Simulation summary

Calculations on ordered HfTa0.5Nb1.5N3 (#155) with SevenNet-l3i5 (machine-learned potential) yield a lowest zone-centre optic mode frequency (negative when imaginary) of 80.69 cm-1.

With DFT (PBEsol), we obtain for TlPF6 (R-3) (on the lattice of TlAsF6) (remark: without LO-TO splitting) a highest Γ-point phonon frequency of 779 cm-1.

With MACE-MPA-0 (machine-learned potential), we obtain for TaPd2 (#139) a lowest zone-centre optic mode frequency (negative when imaginary) of 133.7 cm-1.

With DFT (PBEsol), we obtain for MnTe (#216) (keeping the MgTe lattice) a magnetic moment per atom of 2.49 Bohr magnetons per atom.

With HSE06 hybrid DFT, we obtain for CdTl2Cl2 (#139) a theoretical Eg^dir of 2.465 eV.

Calculations on ordered Li3As0.5Sb0.5 (#187) with PET-OMat-S (machine-learned potential) yield a volume of 18.0 Å3/atom.

With DFT (PBEsol), we obtain for TiNb2Mn3 (P4/mmm) a magnetic moment per atom of 0.04 Bohr magnetons per atom.

With r2SCAN+rVV10+SOC, we obtain for LiSc2In (#63) a volume of 21.3 Å3/atom.

Calculations on V2MoO8 (#35) (uniaxial strain ∥ [100]: +2%, transverse dimensions constant) with r2SCAN meta-GGA (remark: without LO-TO splitting) yield a highest Γ-point phonon frequency of 1005 cm-1.

Calculations on SrZnW2O8 (#82) with DFT-LDA (remark: doubtful) yield a hole effective mass mh* harmonically averaged over directions of 2.110 m_e.

Calculations on ZnAl3 (C2/m) with BLYP yield a volume of 17.4 Å3/atom.

Calculations on MgY3O (Pm-3m) (on the lattice of MgSc3O) with DFT-LDA yield a lowest zone-centre optic mode frequency (negative when imaginary) of 134.5 cm-1.